First-principles data

Formula  Space group  Functional  Remark  Density of states within about 0.2 eV of the Fermi level [states/eV per atom]
monoclinic Co₂InSb  P2₁, no. 4  BLYP  doubtful: the average over energy may be far from the value at the Fermi level itself, and can even change the other way  0.590